Within vdW-DF3-opt1, neutral antisite Cu on the Ti sublattice (CuTi) in tetragonal TiMoCu (P4/nmm) (24-atom cell) is found to have a near-Fermi-level density of states (DOS, window half-width ≈ 0.4 eV) of 0.644 states/eV per atom. a (010)-oriented monoclinic Ga2SSeTe surface (Cm) (7.8 Å film) was studied in HSE06 hybrid DFT, where its nearest-neighbor distance averaged over all atoms equals 2.334 Å, its z_max − z_min of the slab's atomic positions equals 7.430 Å and its shortest interatomic distance equals 2.190 Å. La replacing Y (LaY) in trigonal Y3Ni2AuIn3 (P31m) (1 in 9) was studied in WC, where its near-Fermi-level density of states (DOS, window half-width ≈ 0.4 eV) equals 0.630 states/eV per atom. Within HSE06 hybrid DFT, monoclinic FeTi2Si2 (C2/m) (remark: doubtful: the average over energy may be far from the value at the Fermi level itself, and can even change the other way) is found to have a near-Fermi-level density of states (DOS, window half-width ≈ 0.4 eV) of 0.338 states/eV per atom.